[rVV10] Cl2PtTe (P-1): volume = 24.9 Å3/atom
[HSE] In4IrSc5 (P4/mmm): computed band gap = 0.00 eV
[SevenNet-l3i5 (machine-learned potential)] CrPd12Sn3 (P4/mmm), neutral Sn-on-Pd antisite (site 3 of 5), 32-atom cell, from the pure elements: formation enthalpy = 1.05 eV
[PBEsol+DMFT] Mn3NaO6 (010) (C2/m), 4.2 Å film: largest lasting magnetic moment of any d shell in the paramagnetic regime = 3.364 μ_B, largest instantaneous d-electron local moment = 3.541 μ_B
[HSE] Ba4In2O (P2_1/m), neutral vacancy on the oxygen sublattice (V(O)), 28-atom cell, from the pure elements (remark: doubtful: it includes the strain energy of another functional's geometry): formation enthalpy = 5.41 eV
[GGA-PBEsol] O2PdRb2 (010) (Immm), 12.3 Å film: surface energy = 0.74 J/m^2
[r2SCAN+D3(BJ)-ATM] Ba3O9Sc4 (R-3m), barium-site rubidium (Rb(Ba)) (9-fold site), 16.7% Rb (remark: doubtful: the moment doesn't fit the electron count, so bands are partly filled on this k-mesh): total magnetic moment per cell = 0.875 μ_B, maximum atom-resolved spin moment = 0.152 μ_B
[MACE-MPA-0 (machine-learned potential)] rhombohedral bismuth (R-3m), substitutional yttrium atom (Y(Bi)), 1 in 32: energy of substitution = -0.59 eV
[GAM] Cd3S2Te3Zn2 (11-20) (R3m), 8.5 Å film: EA = 3.77 eV
[r²SCAN] BaIn2PtRh (100) (P4/nmm), 7.0 Å film: mean NN distance = 2.768 angstrom, distance between the top and bottom atomic planes of the slab = 4.984 angstrom, separation of the closest pair of atoms = 2.557 angstrom
[SOGGA] potassium hexafluoroplatinate(V) (KPtF6) (R-3m), (11-20) face, 7.6 Å film: workfunction = 8.08 eV
[rev-vdW-DF2] bismuth tellurochloride (BiTeCl) (P6_3mc), nanosheet, 2 layers (remark: doubtful): IP = 5.22 eV
[GGA-PBEsol] CaNi2In2 (C2/m), (110) surface, 11.1 Å film: DOS within ~0.2 eV of EF = 0.674 states/eV per atom
[HSE] rhombohedral indium oxide, indium-site gold (Au(In)), 25% Au: computed maximum gap around the Fermi energy = 1.522 eV, computed E_LUMO − E_HOMO = 1.522 eV, total magnetic moment per cell = 2 μ_B, maximum atom-resolved spin moment = 0.944 μ_B [experiment: undoped In2O3 (corundum (α), R-3c): optical gap 3.7 eV]
[r²SCAN] CoCu2Ni (P3m1), neutral vacancy on the cobalt sublattice (V(Co)), 36-atom cell: average outward relaxation of the first-neighbor shell around the defect = -0.028 angstrom, maximum change in position of a host atom = 0.044 angstrom
[mBEEF] L12 PdCu3 (Pm-3m), (311) surface, 6.6 Å film (remark: doubtful): DOS within ~0.2 eV of EF = 0.351 states/eV per atom